A defect pair of Mg substituting for Hf and Y substituting for Hf in ordered Hf0.5Zr0.5O2 (No. 7) (polar orthorhombic phase, Hf and Zr in alternate (001) planes, charge 0, spin 1/2, about C1 symmetry, nucleus: O with 2 Zr at 2.03 to 2.06 Å and 1 Y at 2.25 Å, 2.66 Å from the atom with the most spin) was studied in PBEsol on HSE06 geometries (remark: a lower, rearranged state exists), where its ¹⁷O A_iso equals -4.54 MHz, its ¹⁷O anisotropic HFCC A_aniso (A∥ = A_iso + 2A_aniso) equals -6.73 MHz, its quadrupolar coupling constant χ of oxygen-17 equals 0.95 MHz and its local spin population from Voronoi analysis equals 0.042 electrons.
interstitial H near the interface of amorphous Al2O3 on SnO(001) (0.0 Å into the SnO from interface 1, bonded to 1 O at charge +1, bonded to 1 Sn at charge -1) was studied in HSE06+D3(BJ) (remark: one site in one model; one charge is only metastable; includes a wider rearrangement of the stack; the H stays a proton, with its electrons on the stack's own atoms; its depth differs with its charge; this method missed its lab check; includes rebonding), where its defect transition level above the valence band of SnO for charge 0 → +1, without lattice relaxation after the transition equals 0.48 eV, its relaxation energy after the vertical transition from charge 0 to +1 equals 1.80 eV and its mass-weighted structural difference between the equilibrium geometries in charge states +1 and 0 equals 13.3 amu^½ Å.
Within HSE06 hybrid DFT, substitutional Ga on the Si site near the interface of Si3N4 on the polar faces of Al0.25Ga0.75N (4.0 Å into amorphous Si3N4 from interface 1 (metal-polar Al0.25Ga0.75N(0001)/Si3N4), site bonded to 4 N) (remark: one site in one model; the glass itself may hold the carrier; its rebonding leaves an atom further out short of a bond; involves a charge at which the stack's own anions bond to each other; this method missed its lab check) is found to have an E(+1/-1) − EV, with EV of Al0.25Ga0.75N of 0.99 eV, an Ec − E(+1/-1), Al0.25Ga0.75N of 2.73 eV, a Fermi level above the amorphous Si3N4 VBM at which charge states +1 and -1 have equal formation energy of 0.41 eV and a depth of the (+1/-1) defect level below the conduction band edge of amorphous Si3N4 of 4.03 eV.
the homogeneous gas-phase protolytic reaction between SiHCl2F and HF producing SiCl2F2 and H2 was studied in r2SCAN-D4//ωB97X-D3(BJ), where its ΔH_rxn at 298 K equals -140.7 kJ mol⁻¹.
Within DD-RSH-CAM, a Ta interstitial defect in rhombohedral AlLaO3 (No. 167) (remark: a lower state may be missing; spin-orbit coupling matters here, and is left out; less sure for a partly filled d or f shell; r2SCAN misplaces the host's 4f levels; a charge may not be stable; the host's gap may be too wide; this method missed its lab check) is found to have a transition level ε(0/+1) measured from the VBM of 5.69 eV, a transition level ε(0/+1) measured down from the CBM of 0.73 eV, a transition level ε(−1/0) measured from the VBM of 5.81 eV and a transition level ε(−1/0) measured down from the CBM of 0.61 eV.
Within binary-encounter-Bethe (BEB) theory on G0W0 levels//ωB97X-D3(BJ), gaseous TiCp(NMe2) (name: (cyclopentadienyl)(dimethylamido)titanium) (remark: not checked against measurements) is found to have a total electron-impact ionization cross section at 50 eV of 25.0 Å², a total electron-impact ionization cross section at 70 eV of 26.1 Å², a total electron-impact ionization cross section at 100 eV of 25.3 Å², a total electron-impact ionization cross section at 200 eV of 19.9 Å², a total electron-impact ionization cross section at 500 eV of 11.7 Å² and a total electron-impact ionization cross section at 1000 eV of 7.08 Å².
Within CCSD(T)//ωB97X-D3(BJ), the gas-phase DEA reaction TaCl5(NH3) + e⁻ → TaCl4(NH3) + Cl⁻ (remark: not checked against measurements) is found to have a 0 K thermochemical limit for the reaction of 0.23 eV.
Within LAK ΔSCF on r2SCAN geometries, a Zn atom (neighbours O at 2.01, 2.01 and 2.02 Å; H at 1.75 Å; nearest metal Ga at 2.86 Å; 1.75 Å from the defect) at an O vacancy holding two H (charge 0; as two H on metals; the missing O was bonded to 1 Ga and 3 Zn; nearest metals Ga at 1.6 Å, Zn at 2.1 Å, Zn at 2.2 Å, Zn at 2.7 Å and Zn at 3.4 Å) in amorphous mixed oxide of indium, gallium and zinc in the atomic proportions 1:3:6 (remark: not checked against measurements; a learned potential made the glass) is found to have a Zn 2p chemical shift in binding energy, referenced to the average of all Zn sites in the defect-free film of 0.62 eV.